Computed values

N12 predicts that the copper lead fluoride CuPbF$_6$ in No. 147 (remark: doubtful) has a density of states within about 0.4 eV of the Fermi level of 0.266 states/eV per atom, a spin polarisation near the Fermi level of -35.27 % and a largest spin moment on one atom of 0.700 μB.

DFT (LDA) predicts that Nb$_2$Mo$_2$S$_7$Se in No. 156 has a density of states within about 0.4 eV of the Fermi level of 0.372 states/eV per atom.

DFT-HSE06 gives the rubidium niobium oxide Rb$_3$NbO$_4$ in No. 121 (biaxial ε$_∥$ = +3%, (100) plane) a mean electron mass of 0.59 electron masses.

DFT-PBEsol predicts that the La-Ru-Ag compound La$_4$RuAg$_2$ in No. 12 (under 6 GPa) has a density of states within about 0.2 eV of the Fermi level of 0.805 states/eV per atom.

MACE-MPA-0+D3(BJ) (machine-learned potential) gives Ga$_2$Al$_2$BAs$_5$ in No. 1 (P1 ordering, 63% unlike pairs) an energy of formation of -0.20 eV per atom.

rVV10 gives MoZrSeTe$_3$ in No. 156 a density of 6.490 g/cm³, a mean distance to the nearest neighbour of 2.785 Å, a lattice constant a of 3.725 Å, a lattice constant c of 27.63 Å and a mean distance from the Zr site to its 6 nearest neighbours of 2.821 Å.

DFT (LDA) gives the Ir-Co-Rh-Al compound IrCoRhAl$_4$ in No. 38 (biaxial ε$_∥$ = +2%, (001) plane) a density of states within about 0.2 eV of the Fermi level of 0.472 states/eV per atom.

DFT-PBEsol predicts that Mg$_3$STe$_2$ in No. 44 has a hole mass (harmonic mean over directions) of 0.685 m_e, a shear modulus (Hill average) of 13.46 GPa, a Young's modulus (Hill average) of 36.49 GPa, a Poisson's ratio (Hill average) of 0.356 and a longitudinal speed of sound in a polycrystal of 4.203 km/s.

r²SCAN+D3(BJ) predicts that C$_4$H$_4$N$_8$ in No. 14 has a shortest distance from N to its first shell of neighbours of 1.246 Å and a longest distance from N to its first shell of neighbours of 1.370 Å.

DFT-HSE06 predicts that In$_3$N$_2$P in No. 36 has a mean electron mass of 0.08 electron masses.

DFT-PBE predicts that the yttrium manganese boride YMnB$_4$ in No. 55 has a calculated gap between filled and empty bands at the mesh's k-points, which can be wider than the band gap (0 if under 0.1 eV) of 0.00 eV.

DFT-PBEsol predicts that FeRhAg in P4/nmm (remark: not the ground state) has a calculated band gap of 0.00 eV.